{"formula": "rhombohedral MoSrF6", "sg": "R-3", "case": "Bi_Mo center, substitution level 1/4", "xc": "HSE06", "density of states within about 0.4 eV of the Fermi level [states/eV per atom]": 0.134, "spin polarisation near the Fermi level [%]": 99.99, "net spin moment of the cell [μB]": 5, "largest spin moment on one atom [μB]": 1.054}
{"formula": "monoclinic Ge8SSe3Te4", "sg": "Pm", "case": "neutral Va_Te center (site 1 of 4), simulation box of 32 atoms", "xc": "OFR2", "computed widest gap near the Fermi level [eV]": 0.386, "computed gap between filled and empty levels [eV]": 0.386}
{"formula": "monoclinic Tl2HSBr(100) surface", "sg": "P21/m", "case": "6.0 Å thick layer", "xc": "PBEsol", "surface energy [J/m2]": 0.09}
{"formula": "VFe2Ni", "sg": "P4/mmm", "case": "neutral H interstitial, 32-atom cell", "xc": "r2SCAN", "remark": "doubtful", "largest shift of a host atom [Å]": 0.037}
{"formula": "tetragonal AlCuPt2(100) surface", "sg": "I4/mmm", "case": "4.0 Å thick layer", "xc": "HSE06", "density of states within about 0.2 eV of the Fermi level [states/eV per atom]": 0.223}
{"formula": "monoclinic AlGa3SeTe5", "sg": "Cm", "case": "Bi_Te center (site 2 of 5), substitution level 1/15", "xc": "LDA", "remark": "doubtful: it includes the strain energy of another functional's geometry", "substitution energy [eV]": 0.94}
{"formula": "tetragonal Ru3V2Zr(110) surface", "sg": "P4/mmm", "case": "8.4 Å thick layer", "xc": "r2SCAN", "density of states within about 0.2 eV of the Fermi level [states/eV per atom]": 1.042}
{"formula": "tetragonal SnAg4Se5", "sg": "I4/m", "xc": "r2SCAN", "volume [Å³/atom]": 21.8}
{"formula": "tetragonal Na2K2SSe", "sg": "P4mm", "xc": "HISS", "computed widest gap near the Fermi level [eV]": 3.632, "computed gap between filled and empty levels [eV]": 3.632}
{"formula": "hexagonal Rh3Ru(10-10) surface", "sg": "P63/mmc", "case": "9.3 Å thick layer", "xc": "PBEsol", "surface energy [J/m2]": 2.68}
{"formula": "monoclinic NiZn2Ba3O6", "sg": "C2", "xc": "rigid-ion Morse (force field)", "volume [Å³/atom]": 17.1}
{"formula": "Ti5Co3", "sg": "P63/mcm", "case": "neutral O interstitial, 32-atom cell", "xc": "r2SCAN", "largest shift of a host atom [Å]": 0.050}